formula  symmetry  method  N(E) within ~0.2 eV of E_F [states/eV per atom]  avg. Fermi velocity v_F [10⁵ m/s]  spin polarization P close to the Fermi level [%]  maximum local spin moment [Bohr magnetons]
Co3Ag  Pmmm  DFT (PBEsol)  1.120  2.696  -72.36  1.680